Calculations on Zn incorporated on the Ge sublattice in zincblende GeSi in #216 (ordered model, q = -2, without phonon-carrier scattering) with HSE06 (partly with r²SCAN force constants) + T-matrix and Boltzmann transport (remark: the same calculation in r2SCAN missed its lab check on dopants that give free carriers; the real, disordered material conducts heat much less well) yield a critical defect concentration for a 10% drop in κ$_{L}$ at 300 K of 1.5e+19 cm⁻³ and a critical defect concentration for a 50% drop in κ$_{L}$ at 300 K of 2.4e+20 cm⁻³.
With transition-state theory on optB88-vdW//r²SCAN+rVV10, we obtain for the reaction SiMe3Cl → SiMe3* + Cl* (SiMe3Cl = chlorotrimethylsilane) on clean tungsten (110) surface (1.13 nm² surface unit cell, gas-phase pressure of 10 Pa) (remark: r2SCAN+rVV10 missed its lab check on sticking probabilities) a log10 of net reaction events per site per second at 150 °C, disregarding competing reactions of 1.4, a log10 of net reaction events per site per second at 250 °C, disregarding competing reactions of 1.2, a log10 of net reaction events per site per second at 350 °C, disregarding competing reactions of 0.9 and a log10 of net reaction events per site per second at 450 °C, disregarding competing reactions of -0.6.
Calculations on the jump of one solute Nb atom into a neighboring Ir vacancy in Ir in Fm-3m (2.72 Å jump with fractional vector 0, 0.5, 0.5) with r²SCAN + a wind-force scattering model (remark: this method missed its lab check; its sign is often wrong in transition metals) yield an electron-wind coefficient K = Z*$_{wind}$ ρ for current along the jump (negative for a push along the electron flow) of 131 micro-ohm cm.
Calculations on the gas-phase reaction Ge(vinyl)4 → Ge(vinyl)3 + vinyl with a collision-limit estimate on r²SCAN-D4//PBE0-D3(BJ) (remark: not checked against measurements) yield a log10 of an upper bound on the high-pressure rate constant in s⁻¹ at 200 °C of -15.5, a log10 of an upper bound on the high-pressure rate constant in s⁻¹ at 300 °C of -9.4 and a log10 of an upper bound on the high-pressure rate constant in s⁻¹ at 400 °C of -5.1.
With HSE06-D3//r²SCAN+rVV10, we obtain for ZrCl$_{4}$ adsorbed on the fluorinated m-HfO$_{2}$($\bar{1}$11) surface with a surface F density of 18.3 nm⁻² (non-dissociative adsorption, θ = 0.76 nm⁻²) (remark: not checked against measurements; partly dissociated, with a bond stretched by over 18%; the surface is metastable, as it has a lower form) a ΔE$_{ads}$ (negative means binding) of -1.03 eV.
With r²SCAN ΔSCF, we obtain for a Ga atom (with a share of the trapped electrons; neighbours O at 1.79, 1.85, 1.87 and 1.93 Å; nearest metal In at 3.05 Å; 2.28 Å from the defect) at an O vacancy (charge 0; the missing O was bonded to 2 In, 1 Ga and 1 Zn; nearest metals Zn at 1.8 Å, In at 1.8 Å, Ga at 2.3 Å, In at 2.6 Å and Zn at 3.3 Å) in amorphous indium gallium zinc oxide with an atomic ratio of In:Ga:Zn = 1:3:6 (remark: not checked against measurements; a learned potential made the glass; it may ionize in a larger cell) a ΔE$_{B}$(Ga 2p) with respect to the pristine-film Ga average of -0.19 eV.
With DD-r²SCAN, we obtain for the complex formed by a vacancy on the Si sublattice and a vacancy on the C sublattice in 4H-SiC (at the hexagonal Si site and the quasi-cubic C site, total magnetic moment 2 μB (charge 0) and 1 μB (charge -1), metastable state of charge -1) (remark: the spin is unsure) a mass-weighted atomic displacement between the relaxed 0 and -1 charge states of 0.88 amu^½ Å and a maximum displacement of any atom between the q = 0 and q = -1 geometries of 0.06 Å.
With r²SCAN, we obtain for an O atom (bonded to 3 Ga; 3.65 Å from the defect) at interstitial H (charge +1; as a hydroxyl; nearest metals Ga at 2.4 Å, Zn at 2.5 Å, Zn at 2.5 Å, Ga at 2.7 Å and Ga at 2.8 Å) in amorphous Ga-Zn-O with Ga:Zn = 2:1 (remark: such values missed their lab check; a learned potential made the glass) a ¹⁷O quadrupole coupling C_Q (eQV_zz/h) of 4.60 MHz and an asymmetry parameter η of the electric field gradient tensor of 0.60.
With r²SCAN ΔSCF on r²SCAN+rVV10 geometries, we obtain for a C atom (bonded to 3 H and C) of intact adsorbed acetic acid on clean Si-Co-Si trilayer-terminated CoSi$_{2}$(111) (adsorbed at a surface density of 0.91 × 10¹⁴ per cm²) (remark: its lab check passed, but had no case like this; at best metastable, as a reacted form is lower; the hole is probably overscreened in this small cell; a charge-transfer final state, so the main line may lie higher) a C 1s binding energy (referenced to the Fermi level, calibrated to one measured line) of 286.18 eV.
Calculations on the reaction O-H* + MoO2Cl2 → O-MoO2Cl* + HCl at a full inhibitor layer of butanoic acid (bound by nPrCOOH + OH* → C4H7O2* + H2O; 3.4 per nm²) on amorphous SiO2 with 4.1 OH per nm² (1.45 nm² cell, gas at 10 Pa) with transition-state theory on HSE06-D3(BJ)//r²SCAN+rVV10 (remark: not checked against measurements; an unconfirmed saddle; one patch of a glass that a learned potential made; the slab has a lower form; with estimated vibrations) yield an Arrhenius activation energy referenced to the adsorbed state at 400 °C of 1.73 eV, a log10 of the surface reaction rate constant relative to the adsorbed state, k in s⁻¹, T = 400 °C of 0.2, a log10 of the rate constant of the reverse reaction in s⁻¹ at 400 °C of 12.1 and a log10 of the reactive sticking probability at 400 °C of -11.4.
Calculations on a single ruthenium adatom on the ruthenium/silicon-terminated (110) face of CsCl-structured RuSi (unreconstructed surface) with r²SCAN + transition-state theory with r²SCAN vibrations (remark: this method missed its lab check on pure metals' adatoms; its lowest form is Ru on Si's site plus Si adatom; uses lower magnetic states in which it wasn't relaxed) yield a log10 of the defect diffusivity perpendicular to [001] in cm²/s at 300 °C of -14.2, a decimal logarithm of the thickness-weighted surface mass diffusivity δD in cm³/s at 100 °C, across [001], in the stoichiometric crystal of -68.9, a decimal logarithm of the thickness-weighted surface mass diffusivity δD in cm³/s at 300 °C, across [001], in the stoichiometric crystal of -48.0 and a decimal logarithm of the thickness-weighted surface mass diffusivity δD in cm³/s at 400 °C, across [001], in the stoichiometric crystal of -42.2.
With r²SCAN on r²SCAN+rVV10 geometries, we obtain for intact adsorbed 1,3-dimethylimidazol-2-ylidene on adsorbate-free Cu(111) (adsorbed at a surface density of 1.14 × 10¹⁴ per cm²) a surface work function in the presence of the adsorbate of 2.83 eV.